Ir substituted at the Ni position in non-crystalline Ni$_{60}$Nb$_{40}$, site average by RPBE on r2SCAN geometries (remark: the same calculation in r2SCAN missed its lab check; a learned potential made the glass; only 2 sites gave a value; sites were chosen for an easy hop of the host's atom) -> activation energy of the vacancy hop relative to that of Ni itself (difference in barriers minus vacancy binding) -0.01 eV
Cu on Ni's site in amorphous Ni50Zr50, mean over sites by r²SCAN (remark: this method missed its lab check; a learned potential made the glass; only 1 site gave a value; sites were chosen for an easy hop of the host's atom) -> activation energy of the vacancy hop relative to that of Ni itself (difference in barriers minus vacancy binding) -0.03 eV
Mo substituted at the Ni position in non-crystalline Ni$_{50}$Zr$_{50}$, site average by PBEsol on r2SCAN geometries (remark: the same calculation in r2SCAN missed its lab check; a learned potential made the glass; only 1 site gave a value; sites were chosen for an easy hop of the host's atom) -> activation energy of the vacancy hop relative to that of Ni itself (difference in barriers minus vacancy binding) 0.14 eV
Ru substituted at the Ni position in non-crystalline Ni$_{50}$Ta$_{50}$, site average by PBEsol on r2SCAN geometries (remark: the same calculation in r2SCAN missed its lab check; a learned potential made the glass; only 2 sites gave a value; sites were chosen for an easy hop of the host's atom) -> activation energy of the vacancy hop relative to that of Ni itself (difference in barriers minus vacancy binding) -0.35 eV
Rh on Ni's site in amorphous Ni55W45, mean over sites by PBEsol on r2SCAN geometries (remark: the same calculation in r2SCAN missed its lab check; a learned potential made the glass; some hops end in hardly any well; sites were chosen for an easy hop of the host's atom) -> activation energy of the vacancy hop relative to that of Ni itself (difference in barriers minus vacancy binding) -0.08 eV
Al substituted at the Ni position in non-crystalline Ni$_{50}$Zr$_{50}$, site average by RPBE on r2SCAN geometries (remark: the same calculation in r2SCAN missed its lab check; a learned potential made the glass; some hops differ from the host atom's; only 2 sites gave a value; sites were chosen for an easy hop of the host's atom) -> activation energy of the vacancy hop relative to that of Ni itself (difference in barriers minus vacancy binding) -0.14 eV
Cu substituted at the Ni position in non-crystalline Ni$_{55}$W$_{45}$, site average by RPBE on r2SCAN geometries (remark: the same calculation in r2SCAN missed its lab check; a learned potential made the glass; only 1 site gave a value; sites were chosen for an easy hop of the host's atom) -> activation energy of the vacancy hop relative to that of Ni itself (difference in barriers minus vacancy binding) 0.06 eV
Al substituted at the Ni position in non-crystalline Ni$_{60}$Nb$_{40}$, site average by RPBE on r2SCAN geometries (remark: the same calculation in r2SCAN missed its lab check; a learned potential made the glass; only 1 site gave a value; sites were chosen for an easy hop of the host's atom) -> activation energy of the vacancy hop relative to that of Ni itself (difference in barriers minus vacancy binding) -0.20 eV
Al substituted at the Ni position in non-crystalline Ni$_{55}$W$_{45}$, site average by PBEsol on r2SCAN geometries (remark: the same calculation in r2SCAN missed its lab check; a learned potential made the glass; only 1 site gave a value; sites were chosen for an easy hop of the host's atom) -> activation energy of the vacancy hop relative to that of Ni itself (difference in barriers minus vacancy binding) -0.38 eV